Simulation summary

According to r2SCAN meta-GGA, BaCuAl3Si3O12 (space group P-3) has a bulk modulus of 86 GPa.
At the r2SCAN meta-GGA level, the Ta2Os4IrGeB2 (1 0 0) surface (space group P4/mbm) shows a surface energy γ of 2.87 J m⁻².
At the r2SCAN meta-GGA level, FeNiGa (space group P-3m1) shows a ρ_calc of 8.58 g/cm3, a formation energy ΔEcp relative to the most competing phases of 68 meV atom⁻¹, a cohesion energy of 4.26 eV per atom and a density of states at the Fermi level of 0.37 per eV per atom.
According to G0W0 with spin-orbit coupling, LiMgAs (space group F-43m) has a theoretical VBM–CBM gap of 2.45 eV.
At the r2SCAN meta-GGA level, Ta2CSe (space group P3m1) shows a ρ_calc of 11.62 g/cm3, a formation energy ΔEcp relative to the most competing phases of 42 meV atom⁻¹, a cohesion energy of 7.30 eV per atom and a density of states at the Fermi level of 0.20 per eV per atom.
Experimentally, NbTe2 (C2/m) has a density of 7.6 g/cm³. According to r2SCAN+D4, 1T-NbTe2 has a ρ_calc of 6.98 g/cm3, a formation energy ΔEcp relative to the most competing phases of 31 meV atom⁻¹ and a density of states at the Fermi level of 0.56 per eV per atom.
According to r2SCAN meta-GGA, SiC (space group Pbam) has a hydrogenic donor binding energy of 53.2 meV, a hydrogenic donor radius of 13.5 Å and a static dielectric constant for point-charge screening of 10.0.
At the r2SCAN meta-GGA level, Ca3Hf5O3N5 (space group P4/mmm) shows a ρ_calc of 9.58 g/cm3, a formation energy ΔEcp relative to the most competing phases of 75 meV atom⁻¹, a cohesion energy of 6.74 eV per atom and a density of states at the Fermi level of 0.20 per eV per atom.
At the HSE06 hybrid DFT level, Ba5Nb2O9(O2) (space group C2/c) shows a theoretical direct gap Eg^dir of 4.23 eV.
According to r2SCAN meta-GGA, Rb2Y3BO4N2 (space group P6_3/mmc) has a ρ_calc of 4.65 g/cm3, a formation energy ΔEcp relative to the most competing phases of 36 meV atom⁻¹ and a cohesion energy of 5.91 eV per atom.
According to r2SCAN+rVV10, HgF2·H2O (space group Pnma) has a bulk modulus of 37 GPa.
According to r2SCAN+U, Mg32V7MoO40 (space group P2/m) has a ρ_calc of 4.04 g/cm3.
According to r2SCAN+rVV10, Cd2SiS4 (space group I-4) has a theoretical VBM–CBM gap of 2.51 eV.
According to r2SCAN meta-GGA, the MgZnAs4 (1 0 0) surface (space group F222) has a surface energy γ of 0.60 J m⁻².
At the r2SCAN meta-GGA level, the (110) surface of epsilon-Ti2N (space group P42/mnm) shows a surface energy γ of 2.52 J m⁻².
According to HSE06 hybrid DFT, SnGeO4 (space group Cmmm) has a theoretical VBM–CBM gap of 2.97 eV.
According to QSGW, Zn2SnSiAs4 (space group I-4) has a QSGW direct band gap of 1.64 eV.
According to HSE06 hybrid DFT, PdTi8Sn15O48 (space group Cmm2) has a cell volume per atom of 11.4 A^3/atom.
At the r2SCAN+rVV10 level, KHC2O (space group P1) shows a cell volume per atom of 12.2 A^3/atom.
At the r2SCAN meta-GGA level, TlY7Sc8O16(O2)8 (space group Cm) shows a cell volume per atom of 11.7 A^3/atom.
At the HSE06+D3 level, Nd2SeS2 (space group Pnma) (remark: 4f moments left out) shows a net spin moment of 0.00 μB per atom.
At the r2SCAN+rVV10 level, In3SbSe3 (space group Pm) shows a modulus of rigidity (G) of 12 GPa and an elastic modulus of 31 GPa.
At the HSEsol level, Hf2N2Te (space group Immm) shows a formation energy from the elements of -1.62 eV per atom.
According to r2SCAN meta-GGA, BaNb2O6 (space group Pbam) has a formation energy from the elements of -3.12 eV per atom.